{"formula": "amorphous-SiO2/mostly crystalline HfO2 interface with an oxide layer of Yb and Ba in a 75:25 ratio", "xc": "r2SCAN", "remark": "a learned potential made the glass", "Vt shift [V]": -0.688, "increase in stack thickness [Å]": 2.659, "E_form per cation w.r.t. crystalline oxide [eV]": -0.295}
{"formula": "amorphous-SiO2/mostly crystalline HfO2 interface with an oxide layer of La and B in a 75:25 ratio", "xc": "r2SCAN", "remark": "a learned potential made the glass", "Vt shift [V]": -0.609, "increase in stack thickness [Å]": 2.711, "E_form per cation w.r.t. crystalline oxide [eV]": -0.478}
{"formula": "amorphous SiO2/largely crystalline HfO2 with an oxide layer of 50% B and 50% Lu", "xc": "r2SCAN", "remark": "a learned potential made the glass", "Vt shift [V]": -0.141, "increase in stack thickness [Å]": 2.315, "E_form per cation w.r.t. crystalline oxide [eV]": 0.162}
{"formula": "amorphous-SiO2/mostly crystalline HfO2 interface with an oxide layer of Be and Zr in a 50:50 ratio", "xc": "r2SCAN", "remark": "a learned potential made the glass", "Vt shift [V]": 0.034, "increase in stack thickness [Å]": 1.892, "E_form per cation w.r.t. crystalline oxide [eV]": 0.390}
{"formula": "amorphous-SiO2/mostly crystalline HfO2 interface with an oxide layer of Ba and Gd in a 75:25 ratio", "xc": "r2SCAN", "remark": "a learned potential made the glass", "Vt shift [V]": -1.005, "increase in stack thickness [Å]": 3.059, "E_form per cation w.r.t. crystalline oxide [eV]": -1.145}
{"formula": "amorphous-SiO2/mostly crystalline HfO2 interface with an oxide layer of Ca and Sc in a 75:25 ratio", "xc": "r2SCAN", "remark": "a learned potential made the glass", "Vt shift [V]": -0.640, "increase in stack thickness [Å]": 2.068, "E_form per cation w.r.t. crystalline oxide [eV]": -0.430}
{"formula": "amorphous-SiO2/mostly crystalline HfO2 interface with an oxide layer of Nb and Sc in a 50:50 ratio", "xc": "r2SCAN", "remark": "a learned potential made the glass", "Vt shift [V]": -0.100, "increase in stack thickness [Å]": 2.746, "E_form per cation w.r.t. crystalline oxide [eV]": 0.132}
{"formula": "amorphous SiO2/largely crystalline HfO2 with an oxide layer of 10.9×10¹⁴ cations/cm², of which 50% are Sn and 50% are Ti", "xc": "r2SCAN", "remark": "a learned potential made the glass; this method failed its lab check", "Vt shift [V]": -0.137, "increase in stack thickness [Å]": 3.875, "E_form per cation w.r.t. crystalline oxide [eV]": 0.447}
{"formula": "amorphous SiO2/largely crystalline HfO2 with an oxide layer of 75% Pr and 25% Sr", "xc": "r2SCAN", "remark": "a learned potential made the glass", "Vt shift [V]": -0.801, "increase in stack thickness [Å]": 2.737, "E_form per cation w.r.t. crystalline oxide [eV]": -0.679}
{"formula": "amorphous-SiO2/mostly crystalline HfO2 interface with an oxide layer of Dy and P in a 50:50 ratio", "xc": "r2SCAN", "remark": "a learned potential made the glass", "Vt shift [V]": -0.204, "increase in stack thickness [Å]": 3.204, "E_form per cation w.r.t. crystalline oxide [eV]": -0.673}
{"formula": "amorphous-SiO2/mostly crystalline HfO2 interface with an oxide layer of Ti and Mg in a 75:25 ratio", "xc": "r2SCAN", "remark": "a learned potential made the glass", "Vt shift [V]": -0.209, "increase in stack thickness [Å]": 2.205, "E_form per cation w.r.t. crystalline oxide [eV]": 0.119}
{"formula": "amorphous-SiO2/mostly crystalline HfO2 interface with an oxide layer of Ce and Te in a 50:50 ratio", "xc": "r2SCAN", "remark": "a learned potential made the glass", "Vt shift [V]": -0.607, "increase in stack thickness [Å]": 3.345, "E_form per cation w.r.t. crystalline oxide [eV]": 0.174}